LaSc2RuO6 (R3), Zr substituting for Sc (site 2 of 2), 25% Zr by DFT (PBE) => net spin moment of the cell 1 μB, largest spin moment on one atom 0.585 μB
wurtzite zinc monoselenide, As replacing Se, under +2% of biaxial strain in the (0001) plane, 1 in 18 by DFT (PBE) (remark: doubtful) => net spin moment of the cell 0.234 μB, largest spin moment on one atom 0.033 μB
rhombohedral AlInS₃ (R3c), Ti replacing In, 1 in 6 by DFT (PBEsol) => net spin moment of the cell 1 μB, largest spin moment on one atom 0.598 μB
rhombohedral InGaY₂N₄ (R-3m), neutral vacancy on the In sublattice, 32-atom cell by DFT (r2SCAN) (remark: doubtful: the moment doesn't fit the electron count, so bands are partly filled on this k-mesh) => net spin moment of the cell 2.804 μB, largest spin moment on one atom 0.291 μB
tetragonal AlGaIn₂N₄ (I-4), neutral vacancy on the In sublattice (site 1 of 2), under +1.5% of biaxial strain in the (001) plane, 32-atom cell by PBE+D3 => net spin moment of the cell 1 μB, largest spin moment on one atom 0.090 μB
Sc2F3Br3, Te substituting for Br in a sheet, 1 in 12 by WC => net spin moment of the cell 1 μB, largest spin moment on one atom 0.701 μB
cubic InAl₃N₄ (P-43m), neutral vacancy on the N sublattice, 32-atom cell by DFT (r2SCAN) => net spin moment of the cell 1 μB, largest spin moment on one atom 0.058 μB
Li5PCl2 (P2/m), Mg substituting for Li (site 4 of 5), 1 in 20 by DFT (LDA) => net spin moment of the cell 0.919 μB, largest spin moment on one atom 0.107 μB
monoclinic Ga₃InCu₄O₈ (P2/m), neutral vacancy on the Cu sublattice (site 1 of 2), 32-atom cell by DFT (r2SCAN) (remark: doubtful) => net spin moment of the cell 1 μB
rhombohedral AuNa₃S₂ (R-3c), neutral H in an interstitial position, 24-atom cell by DFT (PBEsol) => net spin moment of the cell 1 μB, largest spin moment on one atom 0.193 μB
magnesium metagermanate ilmenite, neutral vacancy on the Ge sublattice, 40-atom cell by PW91 => net spin moment of the cell 4 μB, largest spin moment on one atom 0.606 μB
monoclinic Zn₄Cd₃MgO₈ (Cm), Cu replacing Zn (site 1 of 3), 25% Cu by PW91 => net spin moment of the cell 1 μB, largest spin moment on one atom 0.557 μB
trigonal MoWSe₂Te₂ (P3m1), Sb replacing Te (site 3 of 4), 1 in 12 by rev-vdW-DF2 (remark: doubtful) => net spin moment of the cell 0.022 μB, largest spin moment on one atom 0.003 μB
tetragonal Ge₂SiN₄ (I-42d), In replacing Ge, 1 in 8 by DFT (LDA) => net spin moment of the cell 1 μB, largest spin moment on one atom 0.062 μB
SnGeS3Se (P1), Br substituting for S (site 1 of 3), 1 in 18 by DFT (PBEsol) => net spin moment of the cell 1 μB, largest spin moment on one atom 0.142 μB
half-Heusler TiCoSb (F-43m), neutral Ti vacancy, 24-atom cell by DFT (PBEsol) (remark: doubtful) => net spin moment of the cell 2 μB